DFT results

bare Mo(110) vs. a-SiO2 (4.1 OH/nm²), initial uptake of bis(ethylbenzene)molybdenum after the inhibitor acetylacetone (enol) (100 Pa; a layer with a one-molecule gap in each cell wherever it stays), under 10 Pa of precursor by transition-state theory on r2SCAN+rVV10 (no better than guessing on published processes) (remark: this method missed its lab check on sticking probabilities; first steps on ideal surfaces, not a film's selectivity; one patch of a glass that a learned potential made; the limits are for a further step that takes 1 s or no time; the slab has a lower form; this approach missed its lab check on selectivity; uptake on Mo(110) may be too high; uptake on SiO2 is rough) → lower limit of log10 of the uptake-rate ratio Mo(110)/SiO2 at 150 °C 2.8, lower limit of log10 of the uptake-rate ratio Mo(110)/SiO2 at 250 °C 2.2, lower limit of log10 of the uptake-rate ratio Mo(110)/SiO2 at 350 °C 1.8, upper bound of log_10(r_Mo(110)/r_SiO2), r = uptake rate, at 150 °C 4.3, upper bound of log_10(r_Mo(110)/r_SiO2), r = uptake rate, at 250 °C 6.0, upper bound of log_10(r_Mo(110)/r_SiO2), r = uptake rate, at 350 °C 7.3